Si(111) surface with each topmost Si atom bonded to one H atom, etch step (*Si)SiH2Cl → *SiCl + SiH2(g) (SiH2 leaving), 1.15 nm² surface cell by r2SCAN+rVV10 (remark: its k-points omit Γ, so the gap may be too wide) → slab valence band maximum (VBM) including surface states, relative to vacuum, before reaction -5.23 eV, lowest unoccupied orbital energy of the initial slab on the absolute vacuum scale -3.79 eV, highest occupied energy level of the slab relative to vacuum after the reaction step and removal of any gaseous product -5.25 eV, lowest unoccupied energy level of the slab relative to vacuum after the reaction step and removal of any gaseous product -3.83 eV
single-silanol-terminated (101) surface of α-cristobalite SiO<sub>2</sub> with a hydroxyl density of 4.9 nm⁻², etch step (*O)HfF3 + HF(g) → *OH + HfF4(g) (HF breaking the last Hf-O back bond; once the site has reacted with 2 HF; Hf in place of the reacting Si atom; the site also has a dative bond to *OH), 1.63 nm² surface cell by r2SCAN+rVV10 (remark: the reference surface relaxed to a lower form) → slab valence band maximum (VBM) including surface states, relative to vacuum, before reaction -8.51 eV, lowest unoccupied orbital energy of the initial slab on the absolute vacuum scale -1.92 eV, highest occupied energy level of the slab relative to vacuum after the reaction step and removal of any gaseous product -7.64 eV, lowest unoccupied energy level of the slab relative to vacuum after the reaction step and removal of any gaseous product -1.32 eV
uncovered AlN (10-10) crystal face, etch step *NH + HBr(g) → Br (on 1 Al) + *NH-H (HBr splitting its H-Br bond; once the site has reacted with 1 HBr), 0.93 nm² surface cell by r2SCAN+rVV10 → slab valence band maximum (VBM) including surface states, relative to vacuum, before reaction -6.24 eV, lowest unoccupied orbital energy of the initial slab on the absolute vacuum scale -3.27 eV, change in the slab's outward dipole per simulation cell on going from the unreacted surface to the saddle point 0.13 e Å
H/GaP(001)-(2×2), reaction InCl(g) → InCl* (adsorption of a growth species), one H on each dimer, 1.18 nm² cell by r2SCAN+rVV10 (remark: its k-points omit Γ, so the gap may be too wide) → highest occupied level of the slab (before adsorption, relative to vacuum) -5.05 eV, lowest unoccupied level of the slab (before adsorption, relative to vacuum) -3.16 eV, highest occupied level of the slab (with the molecule adsorbed, relative to vacuum) -4.99 eV, lowest unoccupied level of the slab (with the molecule adsorbed, relative to vacuum) -3.14 eV
hydroxylated monoclinic ZrO2(-111), with 4.5 bridging OH per nm², full inhibitor layer of pyridine (bound by pyridine → pyridine*), 1.33 nm² cell, 3.8 molecules per nm² by r2SCAN+rVV10 (remark: this layer may not form) → slab E<sub>HOMO</sub> (vacuum level = 0) -4.29 eV, slab CBM vs. vacuum -1.30 eV
non-crystalline Si<sub>3</sub>N<sub>4</sub> with surface concentrations [NH<sub>2</sub>] = 4.3 nm⁻² and [NH] = 4.3 nm⁻², etch step (*N)2SiF2 + HF(g) + H2O(g) → (*N)SiF3 + *NH + H2O(g) (HF breaking the Si-N back bond, with H2O as the proton's relay; once the site has reacted with 1 HF), cleavage of the 1.73 Å bond of the Si initially coordinated by F at 1.59 and 1.61 Å and N at 1.73 and 1.75 Å, cell area 1.16 nm² by r2SCAN+rVV10 (remark: its edge-sharing tetrahedra may be unusually reactive; one patch of a glass that a learned potential made; one site of one small amorphous model; the surface is metastable, as it has a lower form) → highest occupied energy level of the slab relative to vacuum after the reaction step and removal of any gaseous product -4.93 eV, lowest unoccupied energy level of the slab relative to vacuum after the reaction step and removal of any gaseous product -0.90 eV, Δμ<sub>⊥</sub> per cell (outward positive, post-step minus pre-step surface, any gas product gone) -0.01 e Å
(001) CuCl<sub>2</sub>, 1.67 nm² surface cell by r2SCAN+rVV10 (remark: a lower magnetic state may exist) → vacuum-referenced valence-band maximum (VBM) of the slab -7.12 eV, LUMO level of the slab relative to vacuum -6.25 eV
initially bare Ge(100), with buckled dimers (p(2×2)), after adsorbing 12.5 O per nm², 1.28 nm² cell by r2SCAN+rVV10 (remark: a rebuilt layer, which a real surface needn't reach; this method missed its lab check on level shifts) → vacuum-referenced valence-band maximum (VBM) of the slab -5.15 eV, LUMO level of the slab relative to vacuum -3.77 eV
hydroxylated monoclinic HfO2(001), with 7.6 bridging OH per nm², reaction O-H* + ZrCl4 → O-ZrCl3* + HCl (first ligand exchange), 1.06 nm² supercell by r2SCAN+rVV10 → highest occupied level of the slab relative to the vacuum level after the reaction and removal of any gaseous product -7.95 eV, slab LUMO energy relative to vacuum after the reaction step (any gaseous product removed) -3.32 eV, outward dipole of the supercell after the reaction and removal of any gaseous by-product, minus that of the pre-reaction surface -0.54 e Å
Si0.5Ge0.5(100)-(2×1), with one H on each dimer atom, after adsorbing 2.4 HF per nm², 1.23 nm² cell by HSE06//r2SCAN+rVV10 (remark: a rebuilt layer, which a real surface needn't reach; one random arrangement of the alloy; r2SCAN+rVV10 missed its lab check on level shifts) → vacuum-referenced valence-band maximum (VBM) of the slab -5.73 eV, LUMO level of the slab relative to vacuum -3.72 eV
hydroxylated α-Al2O3(0001), with 15.3 bridging OH per nm², after replacing 15.3 OH per nm² by Cl, 1.37 nm² cell by HSE06//r2SCAN+rVV10 (remark: a rebuilt layer, which a real surface needn't reach) → vacuum-referenced valence-band maximum (VBM) of the slab -8.42 eV, LUMO level of the slab relative to vacuum -2.65 eV
wz-CoO(0001) with 5.7 bridging OH nm⁻², as a model of the native oxide on cobalt, inhibitor layer of acetylacetone (enol) (bound by Hacac + OH* → C5H7O2* + H2O), grafting density 0.7 molecules/nm², 1.40 nm² simulation cell by r2SCAN+rVV10 → slab E<sub>HOMO</sub> (vacuum level = 0) -3.75 eV, slab CBM vs. vacuum -2.82 eV
bare amorphous InGaZnO4, etch step *GaBr + *O + HBr(g) → *GaBr-Br + *O-H (HBr splitting its H-Br bond; once the site has reacted with 1 HBr), at a site with one Ga that starts bonded to O at 1.83, O at 1.86, O at 1.87 and Br at 2.28 Å, 1.16 nm² cell by r2SCAN+rVV10 (remark: one patch of a glass that a learned potential made) → slab valence band maximum (VBM) including surface states, relative to vacuum, before reaction -7.39 eV, lowest unoccupied orbital energy of the initial slab on the absolute vacuum scale -5.57 eV
hydroxylated bixbyite In2O3(111), with 3.4 bridging OH per nm², etch step HF(g) → F (on 1 In) + H (on 1 O) (HF splitting its H-F bond, starting over In and O), 1.78 nm² surface cell by r2SCAN+rVV10 → slab valence band maximum (VBM) including surface states, relative to vacuum, before reaction -5.78 eV, lowest unoccupied orbital energy of the initial slab on the absolute vacuum scale -4.04 eV, Δμ<sub>⊥</sub> per cell (initial surface → adsorbed products, outward positive) -0.32 e Å